First-principles data

PBEsol ΔSCF on r2SCAN+rVV10 geometries predicts that a Se atom (bonded to 2 H, and to Ti of the surface) of intact adsorbed H2Se on bare TiN(100) surface (coverage 0.86 per nm²) (remark: not checked against measurements) has a XPS chemical shift of Se 3d5/2 vs. Se bonded to 2 H in H₂Se(g) (adsorbate-free surface work function added) of -2.74 eV.